Formula & Theory & Remark & Migration barrier of the Cl interstitial or interstitialcy (along [310]) [eV] & Migration barrier of the Cl interstitial or interstitialcy (along [-130]) [eV] \\
\hline
Cl diffusion along the Σ5 (001) twist GB in fcc Cu & DFT (r2SCAN) & this method missed its lab check; may depend on the cell's width & 0.46 & 0.46 \\